wolframite-type MnMoO4 (P2/c), -0.75% biaxial strain in the (001) plane by r2SCAN meta-GGA → net magnetic moment 0.83 μB per atom
Mn$_7$Fe (I4/mmm) by r2SCAN meta-GGA → net magnetic moment 0.05 μB per atom
Ba3V2O3S4 (P63) by HSEsol → net magnetic moment 0.17 μB per atom
C$_{16}$Co$_2$F$_{24}$Se$_8$ (P-1) by rVV10 → net magnetic moment 0.04 μB per atom
MoCo$_2$Al (Fm-3m), magnetic configuration: parallel by WC → net magnetic moment 0.63 μB per atom
Na$_2$ScTiO$_4$ (P2/m) by HSE06 hybrid DFT → net magnetic moment 0.12 μB per atom
Pd$_3$Co$_2$ (Cmmm), magnetic ordering: 120° spiral by DFT-LDA → net magnetic moment 0.00 μB per atom
Li2MgCoN2 (R3m) by HSE06 hybrid DFT (remark: not the ground state) → net magnetic moment 0.50 μB per atom
Ti$_5$MoFe$_6$ (Immm), uniaxial [100] strain of +3.6% by GGA-PBEsol → net magnetic moment 0.12 μB per atom
Ti3Co3RhAl (C2221) by r2SCAN meta-GGA → net magnetic moment 0.37 μB per atom
Co$_2$NiPtAl$_4$ (Pmm2) by optB88-vdW → net magnetic moment 0.14 μB per atom
CoNi$_2$Pd (P4/mmm), under biaxial strain of +2% in the (001) plane by WC → net magnetic moment 0.85 μB per atom